First-principles data

fluorinated monoclinic-HfO$_2$(001) slab with 7.6 bridging F atoms/nm², recoil ejection of HfF2 from the surface, single trajectory, E$_{recoil}$ = 15.49 eV, HfF$_2$ with its bridging ligands kicked collectively along the outward normal, 4 Hf–O + 2 F–Hf bonds to the surface, Hf depth 1.13 Å below the top atom, cell area 1.06 nm², 0 K, leaving fragment = kicked atoms + ligands still attached − any lost by r²SCAN molecular dynamics (remark: may be off, as the trajectory didn't conserve energy well) => fragment rise at 15.17 fs 0.55 Å, fragment rise at 31.34 fs 1.06 Å, fragment rise at 49.08 fs 1.55 Å, fragment rise at 70.08 fs 2.06 Å, fragment rise at 94.08 fs 2.51 Å, fragment rise at 127.39 fs 3.01 Å
fluorinated α-Al2O3(0001), with 5.1 terminal F and 5.1 bridging F per nm², recoil ejection of AlF from the surface, kick along the outward normal to the group AlF as a whole with ligands that it shared with its neighbours, which has 5 Al-O and 2 F-Al bonds to the surface and whose Al lies 3.24 Å below the highest atom, 1.37 nm² cell at 0 K, one trajectory after a recoil of 33.07 eV, the departing fragment being the kicked atoms with any ligands that hung on them, less any that have broken away by r²SCAN molecular dynamics => fragment rise at 4.61 fs 0.54 Å, fragment rise at 9.43 fs 1.06 Å, fragment rise at 13.72 fs 1.50 Å, fragment rise at 19.09 fs 2.01 Å, fragment rise at 24.79 fs 2.52 Å, fragment rise at 31.21 fs 3.06 Å
fluorinated (-111)-oriented surface of monoclinic-phase ZrO$_2$ with fluorine at 18.0 atoms per square nanometre, recoil ejection of ZrF from the surface, outward-normal kick to the whole ZrF group incl. shared ligands, 3 Zr-O, 3 Zr-F and 1 F-Zr bonds to the surface, Zr 2.30 Å below the highest atom, 1.33 nm² cell, 0 K, one trajectory, 17.5 eV recoil, departing fragment = kicked atoms plus ligands that stayed on them, minus any that broke away by r²SCAN molecular dynamics (remark: may be off, as the trajectory didn't conserve energy well) => fragment rise at 94.34 fs 3.50 Å, fragment rise at 121.93 fs 4.02 Å, fragment rise at 156.41 fs 4.52 Å, fragment rise at 216.1 fs 5.00 Å, fragment rise at 278.72 fs 5.51 Å, fragment rise at 326.72 fs 6.03 Å